First-principles data

Cu<sub>2</sub>HgSnSe<sub>2</sub>Te<sub>2</sub> in Fmm2, no. 42, uniaxial [010] strain of +1%, laterally clamped
functional: r2SCAN
lowest optical phonon at the zone centre (negative if imaginary): 31.19 cm⁻¹

Ga<sub>2</sub>Sc<sub>2</sub>BN<sub>5</sub> in Imm2, no. 44, with the lattice vectors of Ga<sub>2</sub>Al<sub>2</sub>BN<sub>5</sub>
functional: MACE-MPA-0 (machine-learned potential)
lowest optical phonon at the zone centre (negative if imaginary): -70.68 cm⁻¹

HfZrSnS<sub>6</sub> in R3, no. 146, at p = 0.5 GPa
functional: r2SCAN+D3(BJ)
lowest optical phonon at the zone centre (negative if imaginary): 48.94 cm⁻¹

L12 CrPt3 in Pm-3m, +0.75% biaxial strain in the (001) plane
functional: PET-OMat-S (machine-learned potential)
lowest optical phonon at the zone centre (negative if imaginary): 107.0 cm⁻¹

CdSnPAs in I2<sub>1</sub>2<sub>1</sub>2<sub>1</sub>, no. 24
functional: LDA
lowest optical phonon at the zone centre (negative if imaginary): 48.71 cm⁻¹

Ta<sub>2</sub>CTe<sub>2</sub> in R-3m, no. 166
functional: HSE06+D3(BJ)
lowest optical phonon at the zone centre (negative if imaginary): 85.28 cm⁻¹

LaAu<sub>2</sub>Pb<sub>2</sub> in I4/mmm, no. 139
functional: r2SCAN
lowest optical phonon at the zone centre (negative if imaginary): -44.33 cm⁻¹

YZr2Al in P4/mmm
functional: HSE06
lowest optical phonon at the zone centre (negative if imaginary): 118.8 cm⁻¹

double perovskite Ba2CdWO6 in Fm-3m
functional: PBEsol
lowest optical phonon at the zone centre (negative if imaginary): -102.7 cm⁻¹
mean electronic relative permittivity: 4.879
long-wavelength refractive index (mean over directions): 2.209
birefringence (extraordinary less ordinary index): 0.000

Sc<sub>6</sub>TaVO<sub>2</sub> in Fm-3m, no. 225
functional: PBEsol
lowest optical phonon at the zone centre (negative if imaginary): 21.42 cm⁻¹

SrPt5 in P6/mmm, -1.2% biaxial strain in the (10-10) plane
functional: r2SCAN
lowest optical phonon at the zone centre (negative if imaginary): 67.13 cm⁻¹

rocksalt GaTe, shear strain of +4.5% between the [001] and [110] directions
functional: r2SCAN
lowest optical phonon at the zone centre (negative if imaginary): 60.74 cm⁻¹

Cr<sub>3</sub>WSb<sub>8</sub> in P422, no. 89
functional: PET-OMat-S (machine-learned potential)
lowest optical phonon at the zone centre (negative if imaginary): 66.70 cm⁻¹

Cs<sub>2</sub>Te<sub>5</sub> in C2/m, no. 12
functional: PBEsol
lowest optical phonon at the zone centre (negative if imaginary): 42.89 cm⁻¹
mean lattice thermal conductivity at 300 K: 0.671 W/(m K)
mean lattice thermal conductivity at 300 K with a single isotope of each element: 0.674 W/(m K)

ScZn<sub>2</sub>In in P4/mmm, no. 123
functional: PET-OMat-S (machine-learned potential)
lowest optical phonon at the zone centre (negative if imaginary): 70.92 cm⁻¹

CdI2-type SiS2 in P-3m1, +1.5% biaxial strain in the (0001) plane
functional: HSE06+D3
lowest optical phonon at the zone centre (negative if imaginary): 240.0 cm⁻¹